Mo₂O₃ [R3̄c], temperature: 300
functional: HSE06
share of the heat-carrying phonons' scattering that is by four-phonon collisions in HSE06 at 300 K: 12 %
free path beyond which half of the heat is carried at 300 K by the Boltzmann equation in HSE06: 22.1 nm

PtCdCu₂O₄ [Cmmm], temperature: 300
functional: HSE06
share of the heat-carrying phonons' scattering that is by four-phonon collisions in HSE06 at 300 K: 12 %
free path beyond which half of the heat is carried at 300 K by the Boltzmann equation in HSE06: 64.2 nm